Q: What does PBE0 give for Ti3Sr2BaO9 (P-3m1, trigonal)?
A: The calculated maximum gap around the Fermi energy is 4.071 eV and the calculated E_LUMO − E_HOMO is 4.071 eV.

Q: What does LDA give for a (11-20)-oriented surface of AlYN2 (R3m, rhombohedral) (film thickness 5.1 Å)?
A: The electron affinity is 2.92 eV.

Task: estimate the PBE result for In_{Si} (next to 2 Si, 3 Ti and 4 Zr) in ordered Zr0.5Ti0.5Si (Pmc2_1, orthorhombic) (1 out of 16) (remark: doubtful: it includes the strain energy of another functional's geometry).
Answer: substitution energy E_sub 2.31 eV

Task: estimate the AM05 result for Nb2TaN3 (P-6m2, hexagonal).
Answer: density of states within about 0.4 eV of the Fermi energy 0.110 states/eV per atom